Computed values

Task: estimate the HSE06 on r2SCAN geometries result for an O atom (bonded to 1 In and 2 Ga; 3.66 Å from the defect) at interstitial H (charge +1; as a hydroxyl; nearest metals Ga at 2.3 Å, Ga at 2.6 Å, Ga at 2.8 Å, Ga at 2.8 Å and Ga at 2.8 Å) in amorphous indium-gallium oxide (1:5 In:Ga) (remark: such values missed their lab check; a learned potential made the glass).
Answer: ¹⁷O NMR quadrupolar coupling parameter C_Q 5.73 MHz

Task: estimate the PBE0-D3(BJ) on r2SCAN+rVV10 geometries result for the reaction Zn-O + CH3OH → Zn-OCH3 + H-O of one molecule with one Zn-O bond in InGaZnO4 glass (at one 1.99 Å bond picked for a low product, with the attacked Zn bonded to 5 O, and the leaving O to 1 Ga, 2 Zn and 1 In at angles of 88°, 104° and 137° to the bond) (remark: the same calculation in r2SCAN+rVV10 missed its lab check on reaction energies; a learned potential made the glass; other bonds change too; the search is unsure in glasses with a metal; the molecule splits at another bond first; the attacked bond doesn't fully break).
Answer: product-state energy with the free molecule plus empty glass as the zero of energy (negative = more stable) 0.31 eV

Q: What does RPBE give for Re_2 on clean distorted-cubic TaN(100) (lowest-energy isomer identified, without surface reaction) (remark: the same calculation in r2SCAN+rVV10 missed its lab check; rests on an intact structure that is metastable against reacting with the surface; a soft, vacancy-free slab, unlike the real crystal)?
A: The Eb = [n E_adatom/slab − E_cluster/slab − (n − 1) E_slab]/n is 0.68 eV, the dissociation energy for loss of one atom as an isolated adatom is 1.37 eV, the excess energy per atom relative to the bulk metal is 2.85 eV and the binding energy per atom relative to free atoms (positive = bound) is 4.19 eV.

Task: estimate the HSE result for a Si vacancy near the interface between SiO2 and relaxed Si0.5Ge0.5(001) (depth 8.9 Å in Si0.5Ge0.5 from interface 2, site bonded to 2 Ge and 2 Si, EF at VBM of Si0.5Ge0.5, relative to Si) (remark: one site in one model; not checked against measurements).
Answer: formation energy for a defect charge of +1 3.86 eV, formation energy for a defect charge of 0 3.81 eV, formation energy for a defect charge of -2 4.59 eV and formation energy for a defect charge of -4 6.93 eV

Q: What does rev-vdW-DF2 give for the band of the O-H stretch of weakly hydrogen-bonded OH bonded to Si (the 2nd highest in wavenumber of 3 such; 2 modes per cell) at the reacting site after the step O-H* + HfCp2Cl2 → O-Hf(C5H5)2Cl* + HCl on SiO2(101) (α-cristobalite, 4.9 single silanols/nm²) (simulation cell of 1.6 nm²) (remark: the product may have lower forms)?
A: The average interatomic distance in the bonds that stretch is 0.978 angstrom.

Q: What does HSE06 on r2SCAN geometries give for bulk AlAs (F-43m) in which 1.56% of the arsenic sites are occupied by selenium (impurity density 3.4×10²⁰ cm⁻³) (periodic dopants in the neutral charge state, lattice vectors of the r2SCAN-relaxed undoped host, spin-orbit effects omitted) (remark: this method missed its lab check)?
A: The theoretical Δ(EC − EV) on doping for the host-like band edges is -0.020 eV.

Q: What does PBEsol ΔSCF on r2SCAN+rVV10 geometries give for a Zr atom (bonded to 4 N, and to Ni and Si of the surface) of intact adsorbed Zr(NEtMe)4 on bare NiSi(010), in the setting Pnma, whose b is the shortest axis (coverage 0.44 per nm²) (remark: its lab check passed, but had no case like this; the thin slab distorts; the surface is metastable, as it has a lower form; partly dissociated, with a bond stretched by over 18%; its calibration, in a metal, may not carry over; less sure for a transition metal in a compound)?
A: The Zr 3d5/2 binding energy (referenced to the Fermi level, calibrated to one measured line) is 180.40 eV.

Q: What does ωB97X-D3(BJ) give for the gas-phase abstraction Cu(hfac)(cod) + H → Cu(cyclo[CH2CH2CHCHCH2CHCHCH])(hfac) + H2 (cod: 1,5-cyclooctadiene, hfac: hexafluoroacetylacetonate)?
A: The entropy of reaction at 298 K and 1 bar is 24.9 J/(mol K) and the ΣZPE(products) − ΣZPE(reactants) is -9.9 kJ mol⁻¹.

Q: What does r2SCAN+rVV10//rev-vdW-DF2 give for the reaction AlH3(N(CH3)3)* → AlH3* + N(CH3)3* on Al/Co-terminated CoAl(110) precovered with 3.3 CH2CHCH2 per nm² (0.91 nm² cell) (remark: the same calculation in rev-vdW-DF2 missed its lab check on clean surfaces' barriers; the clean surface was searched harder than the layer; only an estimate, as no saddle converged; the slab's lower magnetic state isn't used)?
A: The transition-state destabilization relative to the clean surface, both energies referenced to the gas (positive = less stable) is 0.28 eV.

Q: What does GGA-PBEsol give for interstitial Ag in AlAs (lowest-energy structure on the migration pathway) (remark: a rival form or path lies close; not checked against measurements)?
A: The relaxation volume at charge +1, Fermi level at the top of the valence band is 13.0 Å3 and the relaxation volume at charge +1, Fermi level at the bottom of the conduction band is 9.3 Å3.

Task: estimate the HSE06 ΔSCF on r2SCAN+rVV10 geometries result for a W atom (in C12H30N4W; bonded to 4 N, and to 2 O of the surface) of reacted W(NtBu)2(NMe2)2 (turned into C12H31N4OW (with OH from the slab, on Hf and O)) on hydroxylated monoclinic HfO2(-111), with 2.3 terminal OH and 2.3 bridging OH per nm² (coverage 0.57 per nm²) (remark: its lab check passed, but had no case like this; its calibration, in a metal, may not carry over; other products may be lower; less sure for a transition metal in a compound).
Answer: BE(W 4f7/2) relative to E_vac of the surface prior to adsorption (single-line experimental calibration) 38.71 eV

Task: estimate the LAK on r2SCAN geometries result for an H atom (of a hydroxyl; nearest O at 0.982 and 1.80 Å; its O has In at 2.08 Å (which has 6 O), In at 2.29 Å (6 O), In at 2.51 Å (7 O)) at interstitial H (charge +1; as a hydroxyl; nearest metals Zn at 2.5 Å, In at 2.5 Å, Ga at 2.7 Å, In at 2.7 Å and In at 2.9 Å) in amorphous phase of In-Ga-Zn-O with 2:1:1 cation stoichiometry (remark: such values missed their lab check, which had only other elements; a learned potential made the glass; includes a lasting rearrangement of the glass).
Answer: ²H quadrupole coupling constant C_Q 0.237 MHz and asymmetry ηQ of the quadrupole coupling tensor 0.08

Task: estimate the binary-encounter-Bethe (BEB) theory on G0W0 levels//ωB97X-D3(BJ) result for gaseous MoO2(Me-amd) (name: (N,N'-dimethylacetamidinato)dioxomolybdenum) (remark: not checked against measurements).
Answer: total electron impact ionisation cross-section at 50 eV 21.2 Å², total electron impact ionisation cross-section at 70 eV 22.9 Å², total electron impact ionisation cross-section at 100 eV 22.8 Å², total electron impact ionisation cross-section at 200 eV 18.6 Å², total electron impact ionisation cross-section at 500 eV 11.2 Å² and total electron impact ionisation cross-section at 1000 eV 6.85 Å²

Task: estimate the r2SCAN+rVV10 result for a 3-atom Nb cluster on bare GaAs(110) (lowest flat-lying form) (remark: an atom lies within the surface; the flat form isn't level).
Answer: min. d(Nb–Nb), intracluster 2.56 angstrom, d_min(As_surf) 2.53 angstrom, sum of the Bader charges of the cluster atoms 2.48 e, μ_spin(cluster), Hirshfeld 0.4 Bohr magnetons and energy to detach the cluster from the support with its shape held frozen (positive if bound) 10.31 eV

Q: What does RPBE//rev-vdW-DF2 give for the reaction SiH3Cl* → SiH2Cl* + H* on Si-terminated Mo3Si(110) precovered with 3.7 PF3 per nm² (A = 1.35 nm²) (remark: the layer rearranges into a higher form than its reference, and a lower one may exist)?
A: The reverse activation energy relative to the separately adsorbed products is 0.38 eV, the ETS relative to the gas-phase reactant is 0.47 eV and the transition-state destabilization relative to the clean surface, both energies referenced to the gas (positive = less stable) is 1.20 eV.

Task: estimate the HSE result for La substituting for Al adjacent to interstitial Cu in sapphire (Al2O3) (charge +3, spin 1, about C1 symmetry, nucleus: O with 1 Cu at 1.92 Å and 4 Al at 1.93 to 2.14 Å, 1.92 Å from the atom with the most spin).
Answer: ¹⁷O HFC principal value Aii (lowest in magnitude) -4.12 MHz, principal component of A(¹⁷O) with the second-largest magnitude -4.18 MHz, largest-magnitude principal value of the ¹⁷O hyperfine tensor -47.3 MHz and core-polarisation term of the isotropic ¹⁷O HFCC 11.3 MHz